DFT results

SrCaMoO5 (Pna21) by r²SCAN => V/N 13.3 Å3/atom
Li6TiSi (R-3m) by r²SCAN => formation energy per atom -0.10 eV per atom